Calculated properties

formula & space group & functional & remark & bulk over shear modulus & longitudinal sound speed [km/s] & transverse sound speed [km/s] & mean sound speed [km/s] & Debye temperature [K] & minimum lattice thermal conductivity [W/(m K)] \\
\hline
Ag8Sb5As3S16 & P1 & DFT-r2SCAN & - & 2.18 & 3.58 & 1.91 & 2.13 & 227 & 0.52 \\
Ba8IrPt3 & R-3m & r2SCAN+rVV10 & metallic, and in good metals electrons carry most of the heat & 2.24 & 2.01 & 1.06 & 1.19 & 100 & 0.19 \\
Ca2Pt4ZnGa3 & P-4m2 & DFT-r2SCAN & metallic, and in good metals electrons carry most of the heat & 3.50 & 4.00 & 1.82 & 2.05 & 231 & 0.61 \\
YRu4Ge6 & I-42m & DFT-r2SCAN & metallic, and in good metals electrons carry most of the heat & 2.07 & 5.68 & 3.08 & 3.44 & 395 & 0.98 \\
V2Mn3CoSi2 & R3m & DFT-r2SCAN & - & 1.65 & 8.24 & 4.77 & 5.30 & 710 & 2.0 \\
SrIr2Ga2 & Fddd & DFT-r2SCAN & metallic, and in good metals electrons carry most of the heat & 2.58 & 3.90 & 1.97 & 2.21 & 240 & 0.58 \\
Y2FeSbO7 & Imma & r2SCAN+U & - & 1.83 & 7.49 & 4.21 & 4.68 & 606 & 1.7 \\
Hf2Pt3Cu & P4mm & DFT-r2SCAN & metallic, and in good metals electrons carry most of the heat & 2.68 & 4.17 & 2.08 & 2.34 & 272 & 0.71 \\
LaAgAl & C2/m & DFT-r2SCAN & metallic, and in good metals electrons carry most of the heat & 2.18 & 4.00 & 2.13 & 2.38 & 245 & 0.55 \\
MgInGaF6 & P312 & DFT-r2SCAN & - & 2.79 & 4.03 & 1.99 & 2.23 & 265 & 0.71 \\
Ba3As4 & Fdd2 & r2SCAN+rVV10 & - & 1.90 & 3.50 & 1.95 & 2.17 & 202 & 0.40 \\
Tl3TaSeS3 & R3m & r2SCAN+rVV10 & - & 3.09 & 2.35 & 1.12 & 1.26 & 122 & 0.27 \\
Zr4InAsN2 & P-6m2 & DFT-r2SCAN & metallic, and in good metals electrons carry most of the heat & 1.65 & 6.19 & 3.58 & 3.98 & 463 & 1.1 \\
BaMg2Sn2O7 & I4/mmm & DFT-r2SCAN & - & 1.59 & 6.88 & 4.02 & 4.46 & 575 & 1.6 \\
Mg3IrPd2Sn3 & P-62m & DFT-r2SCAN & metallic, and in good metals electrons carry most of the heat & 4.41 & 3.88 & 1.62 & 1.83 & 206 & 0.57 \\
LaMg2Al & Cmcm & DFT-r2SCAN & metallic, and in good metals electrons carry most of the heat & 1.42 & 5.10 & 3.07 & 3.39 & 344 & 0.72 \\
La2Ru2Al & C2/c & DFT-r2SCAN & metallic, and in good metals electrons carry most of the heat & 2.83 & 4.05 & 1.98 & 2.23 & 236 & 0.56 \\
CuHg2AlTe4 & Pmn21 & r2SCAN+rVV10 & - & 2.70 & 3.29 & 1.64 & 1.84 & 175 & 0.37 \\
C7H7Cl2NO2S & P-1 & r2SCAN+rVV10 & - & 2.31 & 3.35 & 1.76 & 1.97 & 261 & 0.76 \\
CuAl8 & I4/mmm & DFT-r2SCAN & metallic, and in good metals electrons carry most of the heat & 1.98 & 7.04 & 3.87 & 4.31 & 516 & 1.3 \\
B6H10 & Cmc21 & r2SCAN+rVV10 & - & 1.99 & 3.89 & 2.14 & 2.38 & 344 & 1.1 \\
YIr2Ge2 & I4/mmm & DFT-r2SCAN & metallic, and in good metals electrons carry most of the heat & 1.92 & 4.90 & 2.72 & 3.03 & 347 & 0.85 \\
VCoPd6 & P4/mmm & DFT-r2SCAN & metallic, and in good metals electrons carry most of the heat & 2.84 & 4.99 & 2.44 & 2.74 & 336 & 0.93 \\
CaPt2Au4 & I4/mmm & DFT-r2SCAN & metallic, and in good metals electrons carry most of the heat & 3.94 & 3.53 & 1.54 & 1.74 & 195 & 0.52 \\